According to HISS, GdAg2In (No. 123) (ordered P4/mmm structure with 33% unlike-atom pairs) has a density of states within about 0.4 eV of the Fermi level of 0.351 states/eV per atom, a spin polarisation near the Fermi level of 12.24 % and a largest spin moment on one atom of 7.141 μB. According to r²SCAN+SOC, Sr4In2Zn6Sn3Ge5 (Fmm2) (on the lattice of Sr4In2Au6Sn3Ge5) (remark: doubtful) has a density of states within about 0.4 eV of the Fermi level of 0.284 states/eV per atom. At the DFT-LDA level, CoNi3Si8 (No. 65) (biaxially strained by +2.25% in the (010) plane, cell otherwise fixed) shows a density of states within about 0.4 eV of the Fermi level of 0.225 states/eV per atom. According to DFT-LDA, Be8HfTa3 (Fmmm) has a density of states within about 0.4 eV of the Fermi level of 0.367 states/eV per atom. According to HSE, PdCo2Ni2Si10 (No. 160) (under an applied pressure of 3 GPa) has a density of states within about 0.4 eV of the Fermi level of 0.154 states/eV per atom. According to LAK, TaHfC2 (No. 12) has a density of states within about 0.4 eV of the Fermi level of 0.242 states/eV per atom. At the r²SCAN level, Ta6W5Al (No. 71) shows a density of states within about 0.4 eV of the Fermi level of 0.663 states/eV per atom, a shear modulus (Hill average) of 94.41 GPa, a Young's modulus (Hill average) of 250.4 GPa, a Poisson's ratio (Hill average) of 0.326, a longitudinal speed of sound in a polycrystal of 4.678 km/s and a transverse speed of sound in a polycrystal of 2.376 km/s. According to HISS, AgSb2Br12 (No. 2) ((001)-plane biaxial strain: +2.4%) has a density of states within about 0.4 eV of the Fermi level of 0.188 states/eV per atom.